First-principles data

- a single In adatom at a B step (with a triangular microfacet) of Ru(0001): transition-state theory on PBEsol (remark: the same calculation in r2SCAN+rVV10 missed its lab check on barriers) terrace hopping rate per path at 25 °C 4.9e+10 s⁻¹
- isolated Ni atom adsorbed at the B-type ledge of Au(111) (triangular microfacet geometry): transition-state theory on r2SCAN+rVV10 (remark: this method missed its lab check on barriers; the adatom is metastable, as it's lower once it enters or rearranges the surface) terrace hopping rate per path at 25 °C 1.9e+10 s⁻¹, terrace hopping rate per path at 100 °C 4.6e+10 s⁻¹
- a single W adatom at a B step (with a triangular microfacet) of Os(0001): transition-state theory on PBEsol with r2SCAN+rVV10's prefactor (remark: the same calculation in r2SCAN+rVV10 missed its lab check on barriers) terrace hopping rate per path at 25 °C 0.37 s⁻¹, terrace hopping rate per path at 100 °C 140 s⁻¹, terrace hopping rate per path at 250 °C 120000 s⁻¹, terrace hopping rate per path at 400 °C 5.3e+06 s⁻¹
- homoepitaxial Pt adatom at a close-packed step on Pt(100): transition-state theory on r2SCAN+rVV10 (remark: this method missed its lab check on barriers; the program warned about an electronic state) terrace hopping rate per path at 25 °C 1.1e-06 s⁻¹, terrace hopping rate per path at 100 °C 0.0051 s⁻¹, terrace hopping rate per path at 250 °C 79 s⁻¹, terrace hopping rate per path at 400 °C 17000 s⁻¹